Within HSE06 hybrid DFT, Na2Pa2ZrSe6 (C2/m) is found to have a calculated band gap of 0.0 eV.